First-principles data

GaAl₂P₃ (space group P3m1), substitutional germanium impurity at the gallium site (site 2 of 2), substituted fraction x = 1/8 | r²SCAN (remark: doubtful: the moment doesn't fit the electron count, so bands are partly filled on this k-mesh) | total spin magnetic moment of the cell 0.556 Bohr magnetons | maximum local spin moment 0.079 Bohr magnetons
ferroelectric LiNbO3 (space group R3c), Te substituting for Nb, 7.14% Te | TM | total spin magnetic moment of the cell 0.999 Bohr magnetons | maximum local spin moment 0.189 Bohr magnetons
Ni₅Cu₇ (space group C2/m), substitutional platinum impurity at the nickel site (next to 10 Cu and 2 Ni), substituted fraction x = 1/15 | r²SCAN (remark: doubtful: two programs disagree under PBEsol) | total spin magnetic moment of the cell 5.16 Bohr magnetons
ilmenite-type ZnGeO₃, substitutional niobium impurity at the germanium site, 25% Nb doping | PBEsol+SOC | total spin magnetic moment of the cell 0.914 Bohr magnetons | maximum local spin moment 0.592 Bohr magnetons | magnitude of the largest atomic orbital magnetic moment 0.039 Bohr magnetons
kusachiite (Bi₂CuO₄), substitutional silicon impurity at the copper site, substituted fraction x = 1/4 | TASK (remark: not the ground state) | total spin magnetic moment of the cell 0.999 Bohr magnetons | maximum local spin moment 0.467 Bohr magnetons
cinnabar-type CdTe (space group P3₁21), substitutional rhodium impurity at the cadmium site, substituted fraction x = 1/12 | OFR2 (remark: doubtful) | total spin magnetic moment of the cell 0.332 Bohr magnetons | maximum local spin moment 0.156 Bohr magnetons
monoclinic InVO₄ (space group C2/m), substitutional iridium impurity at the vanadium site (site 1 of 2), substituted fraction x = 1/4 | LAK | total spin magnetic moment of the cell 2 Bohr magnetons | maximum local spin moment 1.151 Bohr magnetons
MgZn₂Se₃ (space group I4̄m2), substitutional copper impurity at the magnesium site, 11.1% Cu doping | r2SCAN+rVV10 | total spin magnetic moment of the cell 1 Bohr magnetons | maximum local spin moment 0.324 Bohr magnetons